| Crystal | Symmetry | Case | Theory | Remark | Result |
|---|---|---|---|---|---|
| PdAg2K2Te3 | P4/nmm, tetragonal | (001) face | RPBE | on (001), next to K and Te | RPBE activation energy for O2 dissociation from the gas phase 0.48 eV; dissociation barrier of adsorbed O2 (RPBE) 0.94 eV; RPBE transition-state energy for O2 dissociation 0.48 eV; E_ads(dissociated O2, adjacent fragments, RPBE) -1.15 eV |
| Pd5AgAu3In | C2/m | (001) surface | RPBE | on the Pd3Au side of (001), nearest to Pd | RPBE activation energy for O2 dissociation from the gas phase 0.86 eV; dissociation barrier of adsorbed O2 (RPBE) 1.04 eV; RPBE transition-state energy for O2 dissociation 0.86 eV; E_ads(dissociated O2, adjacent fragments, RPBE) -0.33 eV |
| CoPdPt2 | R-3m | (0001) surface | RPBE | on the Pd side of (0001), next to Pd | RPBE activation energy for O2 dissociation from the gas phase 0.67 eV; dissociation barrier of adsorbed O2 (RPBE) 0.85 eV; RPBE transition-state energy for O2 dissociation 0.67 eV; E_ads(dissociated O2, adjacent fragments, RPBE) -0.94 eV |
| Cd3Hg2Au2Rh2 | Cmmm, orthorhombic | (010) face | RPBE | on (010), nearest to Hg | RPBE activation energy for O2 dissociation from the gas phase 1.25 eV; RPBE transition-state energy for O2 dissociation 1.25 eV |
| Bi4Hg2Pt3Pd2 | R-3m, rhombohedral | (0001) face | RPBE | on (0001), next to Bi and Pd | RPBE activation energy for O2 dissociation from the gas phase 0.40 eV; RPBE transition-state energy for O2 dissociation 0.40 eV |
| Au2PdNi3 | C2/m, monoclinic | (001) face | RPBE | on (001), next to Au and Ni | RPBE activation energy for O2 dissociation from the gas phase 0.96 eV; dissociation barrier of adsorbed O2 (RPBE) 1.05 eV; RPBE transition-state energy for O2 dissociation 0.96 eV; E_ads(dissociated O2, adjacent fragments, RPBE) -0.20 eV |
| Tc3NiPd2 | P21/m | (010) surface | RPBE | on (010) | RPBE activation energy for O2 dissociation from the gas phase 0.00 eV |
| PdAg2RbCsTe3 | P21/m, monoclinic | (001) face | RPBE | on (001), next to Rb and Te | RPBE activation energy for O2 dissociation from the gas phase 0.36 eV; dissociation barrier of adsorbed O2 (RPBE) 0.59 eV; RPBE transition-state energy for O2 dissociation 0.36 eV |